[DFT (PBEsol)] VSi2 in P6222, antisite disorder, long-range order parameter 0.90, where 1 is ordered and 0 random: typical spacing from one vanadium atom to the closest other vanadium atom = 3.06 Å, typical nearest-neighbor distance from V to Si = 2.48 Å, typical spacing from one silicon atom to the closest other silicon atom = 2.47 Å